DFT results

Task: estimate the r2SCAN meta-GGA result for the (110) surface plane of Al3Co2Rh (space group P4/mmm) (slab thickness = 4.1 Å) (remark: doubtful).
Answer: electron work function 4.68 eV

Q: What does HSE06 hybrid DFT give for neutral In on the Au site (site 3 of 7) in Au12CuIn3 (space group Amm2) (32-atom simulation cell)?
A: The DOS within ~0.4 eV of E_F is 0.250 states/eV per atom.

Q: What does DFT-LDA give for neutral interstitial B in AlV15 (space group Pm-3m) (32-atom simulation cell)?
A: The DOS within ~0.4 eV of E_F is 1.273 states/eV per atom.

Task: estimate the HSE06 hybrid DFT result for the (001) surface plane of Ag4Au4Pt (space group I4/mmm) (slab thickness = 8.2 Å).
Answer: electron work function 4.60 eV

Q: What does HSE06 hybrid DFT give for a neutral vanadium monovacancy in AlRh9V2 (space group P4/mmm) (48-atom cell, chemical potentials of the pure elements) (remark: doubtful: it includes the strain energy of another functional's geometry)?
A: The energy of formation is 4.34 eV.

Task: estimate the r2SCAN meta-GGA result for the (010) surface plane of As4B2GaIn (space group P1) (slab thickness = 5.5 Å).
Answer: surface energy per unit area 0.68 J/m2

Task: estimate the DFT (PBEsol) result for Ir4Ru5 (space group I4/mmm).
Answer: density 17.23 g/cm^3, avg. NN distance r_NN 2.666 angstrom, unit-cell edge length a 8.047 angstrom, lattice parameter c 3.794 angstrom and average distance d_avg from Ru to the 12 nearest atoms 2.680 angstrom

Q: What does DFT-LDA give for Se-site P (site 2 of 3) in In4S3Se3 (space group Cm) (1/9 substitution)?
A: The theoretical widest DOS gap near the Fermi level E_F is 0.395 eV and the theoretical HOMO-LUMO energy gap ΔE_HL is 0.000 eV.

Task: estimate the DFT (PBEsol) result for the (100) surface plane of La2O2Pd (space group I4/mmm) (slab thickness = 3.9 Å).
Answer: CBM depth below vacuum 2.40 eV

Task: estimate the HISS result for the (100) surface of Cs2MnF2Cl4 (space group I4/mmm) (13.8 Å film).
Answer: IP 8.15 eV

Task: estimate the r2SCAN+D3(BJ) result for neutral interstitial H in KO3Ta (space group Cmmm) (30-atom cell, chemical potentials of the pure elements).
Answer: energy of formation 1.22 eV

Task: estimate the DFT (PBEsol) result for a neutral Hf vacancy (site 2 of 3) in Hf2SnGeO8 (space group Pmmm) (24-atom cell).
Answer: total magnetization of the cell 3.925 μB and highest spin magnetic moment among all atomic sites 0.492 μB

Task: estimate the PET-MAD-S 1.6+D3(BJ) (machine-learned potential) result for GeS8Si3 (space group P1).
Answer: shear modulus (VRH average) 10.97 GPa, Young's modulus (Voigt–Reuss–Hill average) 27.39 GPa, highest Γ-point phonon frequency of the simulation cell 583.6 cm-1, excess enthalpy over a mechanical mixture of P21/c SiS2 and P21/c GeS2 0.654 meV per atom and Poisson's ratio (Hill) 0.248

Task: estimate the LMBJ result for CsKLi2Se4Ti (space group P2) (remark: doubtful).
Answer: electron band mass 2.26 m0

Task: estimate the DFT-LDA result for a neutral Ni monovacancy (4-fold site) in CoNi5S8 (space group I-4m2) (28-atom cell, chemical potentials of the pure elements) (remark: doubtful: it includes the strain energy of another functional's geometry).
Answer: energy of formation 1.75 eV

Task: estimate the DFT (PBEsol) result for GaIn8Sn6 (space group R-3).
Answer: softest optical mode frequency at q = 0 (negative if unstable) 18.50 cm-1